First-principles data

crystal; space group; system; functional; remark; result
O9 Ta2 Ti2; C2/c; -; r2SCAN meta-GGA; -; "STH binding energy 0.38 eV; depth of the hole polaron level 1.40 eV"
Al1 Ca1 Cr1 O4; P-1; -; r2SCAN meta-GGA; -; "shear modulus 89 GPa; E-modulus 225 GPa"
Co5 Ni3 Te16; P2/m; -; r2SCAN meta-GGA; the magnetic order is undecided; "maximum magnetic moment on an individual atom 0.52 Bohr magnetons; magnetization 0.03 T; abs((N_↑ − N_↓)/(N_↑ + N_↓)) at E_F 5 %; magnetic energy difference ΔE = E_other − E_FM (lowest-energy other order) 3.3 meV per magnetic atom"
Mg15HfBeSi15As24P8; P1; -; r²SCANh; -; "crystallographic density D_x 3.47 g/cc; ΔE vs. competing phases 41 meV per atom"
DyICl2; C2/m; -; optB86b-vdW; 4f levels left out; calculated E_g 3.33 eV
As3 Ga1 In2 Te3 Zn3; Pmm2; -; r²SCAN+rVV10; -; E_form -0.44 eV/atom
Mn1 O6 Ta3; C2/m; -; r2SCAN meta-GGA; -; "shear modulus 99 GPa; E-modulus 258 GPa"
Lu5 Sb2 Te2; I4/mmm; -; r²SCAN+rVV10; -; total magnetic moment per atom 0.00 Bohr magnetons per atom
δ′-Ti2N; I41/amd; dilute Mo solute; r2SCAN meta-GGA; -; "ΔH_sol(Mo on Ti site) 1.16 eV; solution energy of Mo on the Ti site at saturation 1.26 eV; volume change per Mo atom substituting for Ti -0.8 Å^3"
Ca7 F48 Ge1 Te8; Imm2; (112) surface plane; r2SCAN meta-GGA; -; surface energy per unit area 0.15 J/m^2
La2CoZnB; P4/nmm; -; r²SCAN+rVV10; -; "crystallographic density D_x 6.84 g/cc; ΔE vs. competing phases 16 meV per atom; cohesive energy (E_coh) 4.63 eV/atom; total density of states (TDOS) at E_F 0.61 per eV per atom"
Ca2 Cu2 Ga1; Immm; (110) surface plane; r2SCAN meta-GGA; -; work function φ 2.53 eV
Hf2 O12 V2 W1; Pbcn; -; r2SCAN meta-GGA; -; total magnetic moment per atom 0.00 Bohr magnetons per atom
Ni2 Sn1; P6₃/mmc; (0001) surface plane, spin-restricted; DFT (PBEsol); perhaps lowered by a distortion; surface energy per unit area 1.27 J/m^2
F2 H1 Li1; R-3m; (01-12) surface plane; r2SCAN meta-GGA; -; IP 9.23 eV
Ge2 Si2 Sn1; I-4; -; HSE06 hybrid DFT; -; calculated E_g 1.05 eV